DFT results

When cubic aluminum nitride (space group F-43m, cubic) is calculated with r2SCAN, the electron effective mass m* is 0.38 mₑ.